DFT results

HfMn3P2 in I4mm; DFT-PBEsol; bulk modulus 180 GPa
TaTi$_2$ in Cmcm, #63; DFT-PBEsol; lowest optical phonon at the zone centre (negative if imaginary) 37.75 cm⁻¹
TiCu3 in Pmmn, -3% uniaxial strain along [010], other dimensions held; DFT-r2SCAN; computed band gap 0.00 eV
Rh$_3$SnSr$_2$ in R$\bar{3}$m, #166; DFT-PBEsol; density of states within about 0.2 eV of the Fermi level 0.586 states/eV per atom; shear modulus (Hill average) 45.08 GPa; Young's modulus (Hill average) 118.3 GPa; elastic constant C11 167.3 GPa; elastic constant C12 59.93 GPa; elastic constant C13 74.97 GPa
Nb4Rh4Sn3Sb in P-43m, on the lattice of Nb4Rh4Bi3Sb; DFT-PBEsol (remark: without LO-TO splitting); top optical phonon 203 cm-1
LaMgNi$_2$P$_2$ in P$\bar{3}$m1, #164, -1.5% biaxial strain parallel to (11$\bar{2}$0); MS0; density of states within about 0.2 eV of the Fermi level 0.415 states/eV per atom; energy relative to the unstrained cell 5.666 meV/atom; mean in-plane stress, positive in tension -3.869 GPa
tetragonal yttrium dicarbide, uniaxially strained by +2% along [110]; DFT-r2SCAN (remark: without LO-TO splitting); top optical phonon 1682 cm-1
BHf$_2$ in R$\bar{3}$m, #166; DFT-r2SCAN (remark: without LO-TO splitting); top optical phonon 782 cm-1
Br$_6$GaRbZn in P312, #149; DFT-PBEsol (remark: without LO-TO splitting); top optical phonon 214 cm-1
AlB$_2$N$_2$P in I$\bar{4}$m2, #119; PET-OMat-S (machine-learned potential) (remark: without LO-TO splitting); top optical phonon 912 cm-1
AuBa$_2$Zn in P3m1, #156; DFT-r2SCAN; density 5.407 g/cm³; mean distance to the nearest neighbour 2.949 Å; lattice constant a 4.565 Å; lattice constant c 9.138 Å; mean distance from the Zn site to its 3 nearest neighbours 2.714 Å
bismuth selenide in R$\bar{3}$c, #167; DFT-PBEsol; shear modulus (Hill average) 9.48 GPa; Young's modulus (Hill average) 26.70 GPa; elastic constant C11 60.75 GPa; elastic constant C12 45.53 GPa; elastic constant C13 42.58 GPa; vs expt.: Bi2Se3 (R-3m): Young's modulus = 58.6 GPa (thin film on sapphire, approximate value)
CdMgSSe in P3m1, #156, (0001) in-plane biaxial strain of +3%, no out-of-plane cell relaxation; M05-2X; computed band gap 4.39 eV
CuPbF6 in R-3; DFT-r2SCAN (remark: without LO-TO splitting); top optical phonon 475 cm-1
Nb3VP4 in P3m1; PET-OMat-S (machine-learned potential) (remark: doubtful: it relaxed to a cell whose proportions differ from the given one's by over 8%); energy of formation -0.72 eV/atom
Hf$_2$S$_2$Se$_4$Zr in Cm, #8; vdW-DF2; mean electron mass 0.60 m_e